r²SCAN predicts that a Ga atom (bonded to 5 O; 2.39 Å from the defect) at an O vacancy holding two H (charge 0; as two H on metals; the missing O was bonded to 3 Ga; nearest metals Ga at 1.8 Å, Ga at 1.9 Å, Ga at 2.0 Å, Ga at 2.8 Å and Ga at 3.2 Å) in a-Ga<sub>2</sub>O<sub>3</sub> (remark: not checked against measurements; a learned potential made the glass; with the core hole its sign may differ) has an initial-state Ga 1s core-level shift (CLS) from the mean Ga binding energy in the defect-free film of -0.15 eV and a defect-induced initial-state shift in the Ga 1s binding energy of the same atom of -0.02 eV. r²SCAN gives a Ga atom (bonded to 4 O; 2.93 Å from the defect) at an O vacancy with one H 4.1 Å away (charge -1; as H on metal; the missing O was bonded to 2 Ga and 1 Zn; the metals nearest to the vacant site are Zn at 1.3 Å, Ga at 1.4 Å, Ga at 2.5 Å, Ga at 3.3 Å and Ga at 3.7 Å) in amorphous Ga-Zn oxide (Ga:Zn = 2:1) (remark: not checked against measurements; a learned potential made the glass; metals trap two of the electrons; includes a lasting rearrangement of the glass; without the cell's charged background, about 0.2 eV higher per unit of positive charge; with the core hole its sign may differ) an initial-state Ga 1s core-level shift (CLS) from the mean Ga binding energy in the defect-free film of -0.03 eV and a defect-induced initial-state shift in the Ga 1s binding energy of the same atom of -0.16 eV. r²SCAN predicts that a Ga atom (bonded to 5 O; 3.70 Å from the defect) at an O vacancy holding one H (charge -1; as H on metal; the missing O was bonded to 1 In and 2 Zn; nearest metals Zn at 1.7 Å, Zn at 1.9 Å, In at 2.3 Å, Ga at 3.3 Å and Ga at 3.7 Å) in amorphous In-Ga-Zn oxide (In:Ga:Zn = 1:2:1) (remark: not checked against measurements; a learned potential made the glass; metals trap two of the electrons, and in HSE06 such forms are almost never as stable as charge +1; without the cell's charged background, about 0.2 eV higher per unit of positive charge; with the core hole its sign may differ) has an initial-state Ga 1s core-level shift (CLS) from the mean Ga binding energy in the defect-free film of 0.41 eV and a defect-induced initial-state shift in the Ga 1s binding energy of the same atom of 0.06 eV. r²SCAN gives a Ga atom (with a share of the trapped electrons; neighbours O at 1.84, 1.87 and 1.88 Å; nearest metal In at 2.64 Å; 1.71 Å from the defect) at an O vacancy with one H 2.3 Å away (charge -1; as H on metal; the missing O was bonded to 1 In and 2 Ga; the metals nearest to the vacant site are Ga at 1.7 Å, In at 1.7 Å, Ga at 2.2 Å, Zn at 3.2 Å and In at 3.2 Å) in a-InGaZnO (In:Ga:Zn = 2:1:1) (remark: not checked against measurements; a learned potential made the glass; it may ionize in a larger cell; metals trap two of the electrons, and in HSE06 such forms are almost never as stable as charge +1; without the cell's charged background, about 0.2 eV higher per unit of positive charge; with the core hole its sign may differ) an initial-state Ga 1s core-level shift (CLS) from the mean Ga binding energy in the defect-free film of 0.20 eV and a defect-induced initial-state shift in the Ga 1s binding energy of the same atom of 0.13 eV. r²SCAN predicts that a Ga atom (bonded to 4 O; 3.19 Å from the defect) at an O vacancy with one H 4.0 Å away (charge +1; as H on metal; the missing O was bonded to 3 Ga; the metals nearest to the vacant site are Ga at 1.7 Å, Ga at 2.1 Å, Ga at 2.4 Å, Ga at 3.0 Å and Ga at 3.4 Å) in non-crystalline Ga-Zn oxide of metal composition Ga:Zn = 5:1 (remark: not checked against measurements; a learned potential made the glass; includes a lasting rearrangement of the glass; without the cell's charged background, about 0.2 eV higher per unit of positive charge; with the core hole its sign may differ) has an initial-state Ga 1s core-level shift (CLS) from the mean Ga binding energy in the defect-free film of 0.43 eV and a defect-induced initial-state shift in the Ga 1s binding energy of the same atom of 0.05 eV. r²SCAN gives a Ga atom (bonded to 4 O; 3.34 Å from the defect) at an O vacancy (charge +2; the missing O was bonded to 3 In and 1 Ga; nearest metals In at 2.1 Å, Ga at 2.4 Å, In at 2.5 Å, In at 2.7 Å and Ga at 3.3 Å) in non-crystalline In-Ga oxide of metal composition In:Ga = 3:1 (remark: not checked against measurements; a learned potential made the glass; without the cell's charged background, about 0.2 eV higher per unit of positive charge; with the core hole its sign may differ) an initial-state Ga 1s core-level shift (CLS) from the mean Ga binding energy in the defect-free film of -0.11 eV and a defect-induced initial-state shift in the Ga 1s binding energy of the same atom of 0.02 eV. r²SCAN gives a Ga atom (bonded to 4 O; 3.48 Å from the defect) at interstitial H (charge -1; as H on metal; nearest metals Ga at 1.5 Å, Ga at 2.7 Å, Ga at 2.9 Å, In at 3.2 Å and Ga at 3.3 Å) in non-crystalline In-Ga oxide of metal composition In:Ga = 1:5 (remark: not checked against measurements; a learned potential made the glass; usually not the lowest form at this charge; includes a lasting rearrangement of the glass; without the cell's charged background, about 0.2 eV higher per unit of positive charge; with the core hole its sign may differ) an initial-state Ga 1s core-level shift (CLS) from the mean Ga binding energy in the defect-free film of 0.19 eV and a defect-induced initial-state shift in the Ga 1s binding energy of the same atom of 0.32 eV. r²SCAN predicts that a Ga atom (bonded to 4 O; 3.13 Å from the defect) at an O vacancy (charge 0; the missing O was bonded to 3 Ga; nearest metals Ga at 1.6 Å, Ga at 1.7 Å, Ga at 2.3 Å, Ga at 2.9 Å and Ga at 3.1 Å) in amorphous In-Ga oxide (In:Ga = 1:2) (remark: not checked against measurements; a learned potential made the glass; with the core hole its sign may differ) has an initial-state Ga 1s core-level shift (CLS) from the mean Ga binding energy in the defect-free film of 0.08 eV and a defect-induced initial-state shift in the Ga 1s binding energy of the same atom of -0.02 eV. r²SCAN gives a Ga atom (bonded to 4 O; 2.92 Å from the defect) at interstitial H (charge +1; as a hydroxyl; nearest metals Zn at 2.3 Å, Ga at 2.6 Å, Ga at 2.6 Å, Zn at 2.6 Å and Zn at 2.7 Å) in amorphous Ga-Zn oxide (Ga:Zn = 1:1) (remark: not checked against measurements; a learned potential made the glass; without the cell's charged background, about 0.2 eV higher per unit of positive charge; with the core hole its sign may differ) an initial-state Ga 1s core-level shift (CLS) from the mean Ga binding energy in the defect-free film of 0.24 eV and a defect-induced initial-state shift in the Ga 1s binding energy of the same atom of 0.18 eV. r²SCAN predicts that a Ga atom (bonded to 5 O; to 4 O without the defect; 3.47 Å from the defect) at an O vacancy holding two H (charge 0; as two H on metals; the missing O was bonded to 4 Zn; nearest metals Zn at 1.9 Å, Zn at 1.9 Å, Zn at 1.9 Å, Zn at 2.2 Å and Ga at 3.5 Å) in a-InGaZnO (In:Ga:Zn = 5:1:6) (remark: not checked against measurements; a learned potential made the glass; with the core hole its sign may differ) has an initial-state Ga 1s core-level shift (CLS) from the mean Ga binding energy in the defect-free film of -0.29 eV and a defect-induced initial-state shift in the Ga 1s binding energy of the same atom of -0.11 eV. r²SCAN predicts that a Ga atom (neighbours O at 1.80, 1.88 and 1.92 Å; H at 1.63 Å; nearest metal In at 2.97 Å; 1.63 Å from the defect) at interstitial H (charge -1; as H on metal; nearest metals Ga at 1.6 Å, In at 2.0 Å, Zn at 3.0 Å, Ga at 3.1 Å and In at 3.5 Å) in a-InGaZnO (In:Ga:Zn = 2:3:1) (remark: not checked against measurements; a learned potential made the glass; usually not the lowest form at this charge; includes a lasting rearrangement of the glass; without the cell's charged background, about 0.2 eV higher per unit of positive charge; with the core hole its sign may differ) has an initial-state Ga 1s core-level shift (CLS) from the mean Ga binding energy in the defect-free film of -0.25 eV and a defect-induced initial-state shift in the Ga 1s binding energy of the same atom of 0.26 eV. r²SCAN predicts that a Ga atom (bonded to 4 O; 3.83 Å from the defect) at an O vacancy holding one H (charge -1; as H on metal; the missing O was bonded to 1 Ga and 2 Zn; nearest metals Zn at 1.2 Å, Zn at 1.8 Å, Ga at 1.9 Å, Zn at 3.3 Å and Ga at 3.8 Å) in amorphous InGaZnO4 of low density (5.53 g/cm³) (remark: not checked against measurements; a learned potential made the glass; it may ionize in a larger cell; metals trap two of the electrons, and in HSE06 such forms are almost never as stable as charge +1; without the cell's charged background, about 0.2 eV higher per unit of positive charge; with the core hole its sign may differ) has an initial-state Ga 1s core-level shift (CLS) from the mean Ga binding energy in the defect-free film of -0.08 eV and a defect-induced initial-state shift in the Ga 1s binding energy of the same atom of -0.03 eV. r²SCAN gives a Ga atom (neighbours O at 1.82, 1.85 and 1.91 Å; H at 1.63 Å; nearest metal In at 3.09 Å; 1.63 Å from the defect) at an O vacancy holding one H (charge +1; as H on metal; the missing O was bonded to 2 In and 1 Ga; nearest metals Ga at 2.0 Å, In at 2.3 Å, In at 2.7 Å, Zn at 3.7 Å and Ga at 3.8 Å) in a-InGaZnO (In:Ga:Zn = 10:1:1) (remark: not checked against measurements; a learned potential made the glass; without the cell's charged background, about 0.2 eV higher per unit of positive charge; with the core hole its sign may differ) an initial-state Ga 1s core-level shift (CLS) from the mean Ga binding energy in the defect-free film of 0.85 eV and a defect-induced initial-state shift in the Ga 1s binding energy of the same atom of 0.47 eV. r²SCAN gives a Ga atom (bonded to 5 O; 3.35 Å from the defect) at an O vacancy holding one H (charge -1; as H on metal; the missing O was bonded to 2 In and 2 Ga; nearest metals Ga at 1.6 Å, Ga at 1.7 Å, In at 2.5 Å, In at 2.9 Å and In at 3.5 Å) in amorphous In-Ga-Zn oxide (In:Ga:Zn = 3:2:1) (remark: not checked against measurements; a learned potential made the glass; metals trap two of the electrons, and in HSE06 such forms are almost never as stable as charge +1; includes a lasting rearrangement of the glass; without the cell's charged background, about 0.2 eV higher per unit of positive charge; with the core hole its sign may differ) an initial-state Ga 1s core-level shift (CLS) from the mean Ga binding energy in the defect-free film of 0.28 eV and a defect-induced initial-state shift in the Ga 1s binding energy of the same atom of -0.20 eV. r²SCAN gives a Ga atom (bonded to 4 O; 2.47 Å from the defect) at interstitial H (charge -1; as H on metal; nearest metals Ga at 1.6 Å, Ga at 1.6 Å, Ga at 2.5 Å, Ga at 3.1 Å and Ga at 3.3 Å) in a-InGaZnO (In:Ga:Zn = 1:4:1) (remark: not checked against measurements; a learned potential made the glass; usually not the lowest form at this charge; includes a lasting rearrangement of the glass; without the cell's charged background, about 0.2 eV higher per unit of positive charge; with the core hole its sign may differ) an initial-state Ga 1s core-level shift (CLS) from the mean Ga binding energy in the defect-free film of -0.06 eV and a defect-induced initial-state shift in the Ga 1s binding energy of the same atom of -0.03 eV. r²SCAN predicts that a Ga atom (bonded to 5 O; 3.26 Å from the defect) at interstitial H (charge -1; as a hydroxyl; nearest metals Ga at 2.5 Å, In at 2.6 Å, In at 2.6 Å, Ga at 2.6 Å and In at 3.1 Å) in a-InGaZnO (In:Ga:Zn = 3:1:1) (remark: not checked against measurements; a learned potential made the glass; metals trap two of the electrons, and in HSE06 such forms are almost never as stable as charge +1; without the cell's charged background, about 0.2 eV higher per unit of positive charge; with the core hole its sign may differ) has an initial-state Ga 1s core-level shift (CLS) from the mean Ga binding energy in the defect-free film of 0.24 eV and a defect-induced initial-state shift in the Ga 1s binding energy of the same atom of 0.50 eV. r²SCAN predicts that a Ga atom (bonded to 4 O and 1 H; to 4 O without the defect; 1.73 Å from the defect) at interstitial H (charge -1; as H on metal; nearest metals Zn at 1.6 Å, Ga at 1.7 Å, Ga at 3.5 Å, In at 3.5 Å and In at 3.6 Å) in amorphous In-Ga-Zn oxide (In:Ga:Zn = 1:1:2) (remark: not checked against measurements; a learned potential made the glass; usually not the lowest form at this charge; without the cell's charged background, about 0.2 eV higher per unit of positive charge; with the core hole its sign may differ) has an initial-state Ga 1s core-level shift (CLS) from the mean Ga binding energy in the defect-free film of 0.01 eV and a defect-induced initial-state shift in the Ga 1s binding energy of the same atom of -0.35 eV.